{"compound": "amorphous InGaZnO₄ quenched at 3 K/ps", "system": "Zn atom (bonded to 4 O at 1.89 to 2.02 Å), quenched, defect-free, sample ID 7", "method": "r²SCAN", "remark": "such values missed their lab check; a learned potential made the glass; the sign means little, as η is near 1", "⁶⁷Zn quadrupole coupling constant (C_Q) [MHz]": 19.6, "asymmetry parameter η of the electric field gradient tensor": 0.94}